Calculated properties

According to HSE06-D3(BJ)//r2SCAN+rVV10, the ligand transfer O* + SF4 → O-SF3* + F*, which hands F to a top Si atom (originally bonded to 4 O) on amorphous SiO₂ (1.4 free OH per nm²) (1.45 nm² cell) (remark: not checked against measurements; one patch of a glass that a learned potential made; the site is in a strained three-membered ring; the surface is metastable, as it has a lower form) has an activation barrier (from the adsorbed state) of 0.69 eV, a transition-state energy (relative to the separated reactants) of 0.24 eV and an overall barrier (largest rise from any state to a later one) of 0.69 eV.
At the r2SCAN+rVV10 level, scandium-doped wurtzite GaN (45.8% of cation sites) (stress-free, one quasi-random Ga26Sc22N48 cell, lowest unconstrained path found for polarization reversal in 48 formula units) shows a volume per cation site (at the transition state) of 25.18 Å³, a c/a ratio (at the transition state) of 1.481 and a theoretical band gap (at the transition state) of 2.57 eV.
At the r2SCAN+rVV10 level, an O atom (in C6O6W; bonded to C; 5.4 Å above the adsorbate-free surface's top heavy atom) of reacted W(CO)6 (inserted into a surface Si-N bond) on a-Si₃N₄ with 4.3 NH₂/nm² and 4.3 NH/nm² (coverage 0.86 per nm²) (remark: one small patch, and a learned potential made the glass; the surface is metastable, as it has a lower form; other products may be lower) shows a bond length O-C of 1.15 Å.
At the r2SCAN+rVV10 level, the reaction O(surface) + 1/2 S2(g) → S(surface) + 1/2 O2(g) on initially clean amorphous InGaZnO₄ with 1.7 O atoms per nm² replaced by S (1.16 nm² cell) (remark: not checked against measurements; one patch of a glass that a learned potential made) shows a mean reaction energy (from zero up to this coverage) of 0.28 eV.
At the rev-vdW-DF2 on r2SCAN+rVV10 geometries level, one H2 molecule on free-standing pristine monolayer InSe (remark: r2SCAN+rVV10 missed its lab check on the few such cases measured; partly strain, at r2SCAN+rVV10's lattice constant) shows an energy relative to the free gas (at the transition state for passing through) of 1.69 eV, a barrier to pass through the sheet from its physisorption well of 1.73 eV and a barrier from its well within the opening to the highest point of its way through of 1.12 eV.
At the transition-state theory on HSE06-D3(BJ)//r2SCAN+rVV10 level, the reaction O-H* + Hf(NMe2)4 → O-Hf(NMe2)3* + HNMe2 (Hf(NMe2)4 = tetrakis(dimethylamido)hafnium) at a full inhibitor layer of methoxytrimethylsilane (bound by SiMe3(OMe) + H* → SiC3H9* + CH4O; 2.5 per nm²) on amorphous HfO2 with 6.7 OH per nm² (1.19 nm² cell, gas at 10 Pa) (remark: not checked against measurements; a surface atom is drawn up, over an unknown barrier; one patch of a glass that a learned potential made; the top may be a constrained point on the way into the layer; with estimated vibrations) shows a Arrhenius activation energy of the reaction from the adsorbed state (250 °C) of 1.62 eV, a log10 of the rate constant of the reaction from the adsorbed state in s⁻¹ (250 °C) of -5.8, a log10 of the reverse rate constant in s⁻¹ (250 °C) of 5.6 and a log10 of the reaction probability per collision (250 °C) of -16.2.
According to r²SCAN, titanium interstitial migration in monoclinic zirconium oxide (path: the lowest for long-range travel along one line, charge +4) (remark: a rival form or path lies close; not checked against measurements) has a lowest principal value of the saddle's elastic dipole less the ground state's orientation average (positive if it expands the crystal) of -7.8 eV, a middle principal value of the saddle's elastic dipole less the ground state's orientation average (positive if it expands the crystal) of 11.7 eV and a highest principal value of the saddle's elastic dipole less the ground state's orientation average (positive if it expands the crystal) of 22.7 eV.
At the HSE06 on r2SCAN+rVV10 geometries level, Si in place of Hf paired with a vacancy of O at the 180° domain wall on (010) in polar orthorhombic (Pca21) HfO2 (with the tetragonal pattern reversed and the polar layers in register, which is locally Pbca, charge 0, defect at (0, 0, 0) and (0.25, -0.25, 0.25) of the non-polar parent's cell, 3-fold O site, one defect per 53 Å² of wall, wall moving with oxygen crossing the cation plane) (remark: not checked against measurements) shows a barrier for the wall to step through the defect (easier direction) of 0.461 eV, a barrier for the wall to step through the defect (harder direction) of 0.972 eV, a highest overall climb for the wall to pass the defect (easier direction) of 1.803 eV, a highest overall climb for the wall to pass the defect (harder direction) of 1.803 eV and a barrier for the same area of wall without the defect of 0.930 eV.